Computed values

hydroxylated α-cristobalite SiO2(101) (single silanols, 4.9 OH/nm²), band of the Si-O stretch of O bonded to Hf and Si (mixed with the Hf-O stretch of O bonded to Hf and Si; one mode per cell) at the reacting site before the step O-Hf(C5H5)(NMe2)2* → O-HfH(C5H5)(NMe2)* + MeN=CH2 (earlier: HfCp(NMe2)3 binds at O-H and loses NMe2 as HNMe2), simulation cell of 1.6 nm² by r²SCAN+rVV10 (remark: not checked against measurements) => IR intensity per cell with the field normal to the surface 340 km/mol